Simulation summary

ordered Sn0.3125Ge0.6875 (P3m1, #156), under an applied pressure of 2 GPa by DFT-PBEsol → volume 25.6 Å³ per atom